Computed values

Ca5Au4Al (space group #123) by WC (remark: doubtful: it includes the strain energy of another functional's geometry) -> formation enthalpy -0.6 eV per atom
CaBi2SiO6 (space group #146) by DFT-HSE06 (remark: doubtful: it includes the strain energy of another functional's geometry) -> formation enthalpy -2.0 eV per atom
Ti5W4 (space group #164) by PET-OMat-S (machine-learned potential) -> formation enthalpy 0.0 eV per atom
SrLiSn (space group #187) by MACE-MPA-0 (machine-learned potential) -> formation enthalpy -0.5 eV per atom
HfTiNbN3 (space group P3m1) by DFT-HSE06 (remark: doubtful: it includes the strain energy of another functional's geometry) -> formation enthalpy -1.5 eV per atom
Mg4Bi2O (space group I4/mmm) by DFT-r2SCAN -> formation enthalpy -1.0 eV per atom
ZnIn2 (space group #225) by RPA@r2SCAN -> formation enthalpy 0.0 eV per atom
ZnGa3AsTe4 (space group #1) by DFT-r2SCAN -> formation enthalpy -0.4 eV per atom